Computed values

According to r2SCAN, LaCo₉Si₄ (space group I4/mcm) has a K0 of 191 GPa. According to r2SCAN+U, CrTi₂F₉ (space group C2) has a net spin moment of 0.08 Bohr magnetons per atom. According to r2SCAN+DMFT at 600 K with a fixed double counting, MnCo₃Ge₂ (space group P-3m1) (double counting: fixed, bands: r2scan, kelvin: 600) has a spectral weight on magnetic ions normalised to the total at the poorer edge of the DMFT energy gap, assigned 0 if there is no gap or a broad band sets it of 0.00 %. At the r2SCAN level, Mn₂Ni (space group Pnma) shows a ΔHf of -0.15 eV atom⁻¹. According to r2SCAN, MgCu2-type SrAl₂ has a volume of 23.5 Å^3/atom. According to HSE06, CdSiAsP (space group I2₁2₁2₁) has a ΔHf of -0.23 eV atom⁻¹. According to r2SCAN, Au₃PSe₄ (space group Pmn2₁) has a r2SCAN high-frequency relative permittivity of 11.68. According to HSE06, SbPS4 (space group P-1) has a computed Eg of 2.75 eV.